{"compound": "Ni2Si", "space_group": "Pnma", "system": "W on Ni's site, the lowest of the inequivalent sites, rich limits set by the pure elements or spontaneous vacancies, ignoring other compounds", "method": "RPBE on r2SCAN geometries", "remark": "not checked against measurements", "solution energy of W under Ni-rich conditions, relative to bulk W [eV]": 1.36, "solution energy of W under Si-rich conditions, relative to bulk W [eV]": 0.59}
{"compound": "NbSi2", "space_group": "P6222", "system": "K on Nb's site, rich limits set by the pure elements or spontaneous vacancies, ignoring other compounds", "method": "r2SCAN", "remark": "not checked against measurements", "solution energy of K under Nb-rich conditions, relative to bulk K [eV]": 7.41, "solution energy of K under Si-rich conditions, relative to bulk K [eV]": 5.81}
{"compound": "Al3Ni2", "space_group": "P-3m1, no. 164", "system": "tungsten replacing aluminum, the lowest of the inequivalent sites", "method": "RPBE on r2SCAN geometries", "remark": "not checked against measurements", "W impurity formation energy, referenced to bulk W and bulk Al [eV]": 2.41}
{"compound": "an extra Na atom in amorphous Ni60Nb40", "system": "relaxed from the largest voids, mean over sites", "method": "r2SCAN", "remark": "not checked against measurements; a learned potential made the glass", "E_sol vs. bulk Na [eV]": 2.65, "solution energy at the easiest hop's saddle against bulk Na [eV]": 4.71}
{"compound": "RuSi", "space_group": "Pm-3m, no. 221", "system": "silver at an interstitial site", "method": "RPBE on r2SCAN geometries", "remark": "not checked against measurements; it pushes an atom of Si off its site", "Ag defect formation energy (reference: elemental bulk Ag) [eV]": 7.62}
{"compound": "CoSi2", "space_group": "Fm-3m, no. 225", "system": "oxygen at an interstitial site, most stable site, O next to 2 Si, host Co displaced off the lattice sites, O taken from O2 gas", "method": "r2SCAN", "remark": "not checked against measurements", "heat of solution without zero-point correction [eV]": -1.03, "zero-point-corrected energy of solution ΔE_sol [eV]": -1.01}
{"compound": "IrSi", "space_group": "Pnma, no. 62", "system": "rhenium replacing iridium, rich limits set by the pure elements or spontaneous vacancies, ignoring other compounds", "method": "RPBE on r2SCAN geometries", "remark": "not checked against measurements", "solution energy of Re under Ir-rich conditions, relative to bulk Re [eV]": 1.40, "solution energy of Re under Si-rich conditions, relative to bulk Re [eV]": 0.07}
{"compound": "TaN", "space_group": "P-62m, no. 189", "system": "cobalt replacing nitrogen", "method": "optB86b-vdW on r2SCAN geometries", "remark": "not checked against measurements; may not be converged with the cell's size", "Co impurity formation energy, referenced to bulk Co and N2 [eV]": 6.29}
{"compound": "ScAl", "space_group": "Pm-3m", "system": "B trapped at a vacancy of Sc, B next to 4 Al and 3 Sc, including the vacancy's formation, B taken from B2H6 with release of H2, removed Sc referred to the pure element", "method": "RPBE on rescaled r2SCAN geometries", "remark": "not checked against measurements; a site further from the vacancy may bind it more", "heat of solution without zero-point correction [eV]": 2.52, "energy of solution corrected for zero-point vibrations using r2SCAN frequencies [eV]": 2.16}
{"compound": "Ni3Si", "space_group": "Pm-3m", "system": "interstitial Br, most stable site, Br takes a site of Si and pushes that atom out, Br next to 10 Ni, one Si atom moved from its own site to a site of Ni, host Ni displaced off the lattice sites, Br taken from Br2 gas", "method": "r2SCAN+rVV10 on rescaled r2SCAN geometries", "remark": "not checked against measurements; the small cell strains the interstitial, raising its energy", "heat of solution without zero-point correction [eV]": 7.72, "energy of solution corrected for zero-point vibrations using r2SCAN frequencies [eV]": 7.74}
{"compound": "IrO2", "space_group": "P42/mnm, no. 136", "system": "zinc replacing iridium, rich limits set by the pure elements or spontaneous vacancies, ignoring other compounds", "method": "r2SCAN", "remark": "not checked against measurements", "solution energy of Zn under Ir-rich conditions, relative to bulk Zn [eV]": -0.86, "solution energy of Zn under O-rich conditions, relative to bulk Zn [eV]": -3.72}
{"compound": "Mo3Si", "space_group": "Pm-3n, no. 223", "system": "lanthanum replacing molybdenum", "method": "PBEsol on r2SCAN geometries", "remark": "not checked against measurements", "La impurity formation energy, referenced to bulk La and bulk Mo [eV]": 3.60}